Simulation summary

* monoclinic C4H4N6S2 in #15: rVV10 lowest optical phonon frequency at Γ (imaginary shown as negative) 52.74 cm⁻¹
* triclinic Zr7Hf2C6 in #1: PET-OMAD-S (machine-learned potential) lowest optical phonon frequency at Γ (imaginary shown as negative) 102.4 cm⁻¹
* tetragonal ordered Zr0.8Ti0.2Zn in #123: SevenNet-0 (machine-learned potential) lowest optical phonon frequency at Γ (imaginary shown as negative) 43.89 cm⁻¹
* PuI3 (plutonium triiodide), 2D slab: PET-OMat-S (machine-learned potential) lowest optical phonon frequency at Γ (imaginary shown as negative) 32.73 cm⁻¹